DFT results

[HSE06] orthorhombic Sr2ZrTiO6 (strontium zirconium titanium oxide) [Pmm2]: computed band gap = 4.1 eV